Computed values

## Co5NiPt2 (space group R3m)
DFT (PBEsol) results
formation enthalpy: 0.1 eV/atom

## Ga2In3Sn2 (space group C2/m)
OFR2 results
remark: doubtful: it includes the strain energy of another functional's geometry
formation enthalpy: 0.1 eV/atom

## O3TiY (space group R3c)
MS1 results
formation enthalpy: -3.4 eV/atom

## Au2Pd6Zr (space group C2/m)
BLYP results
remark: doubtful: it includes the strain energy of another functional's geometry
formation enthalpy: -0.4 eV/atom

## ScRu2Ge2 (space group I4/mmm)
OFR2 results
remark: doubtful: it includes the strain energy of another functional's geometry
formation enthalpy: -0.5 eV/atom

## CdS (space group P42/mnm)
PET-MAD-S 1.6 (machine-learned potential) results
formation enthalpy: -0.8 eV/atom
measured: CdS (ZnS type): formation enthalpy = -162 kJ/mol

## AlGaGe2S6 (space group P312)
PET-MAD-S 1.6+D3(BJ) (machine-learned potential) results
formation enthalpy: -0.7 eV/atom

## C7Mo3Nb2W2 (space group P3m1)
MACE-MPA-0 (machine-learned potential) results
formation enthalpy: -0.1 eV/atom

## BeSeO (space group P213)
MS2 results
remark: doubtful: it includes the strain energy of another functional's geometry
formation enthalpy: -0.7 eV/atom

## Al3Cu7Pd2 (space group Imm2)
BEEF-vdW results
remark: doubtful: it includes the strain energy of another functional's geometry
formation enthalpy: -0.3 eV/atom

## Ca2In12PdPt (space group I4/mmm)
DFT (PBEsol) results
formation enthalpy: -0.3 eV/atom

## FePd2S2 (space group Ibam)
HSE06 hybrid DFT results
remark: doubtful: it includes the strain energy of another functional's geometry
formation enthalpy: -0.1 eV/atom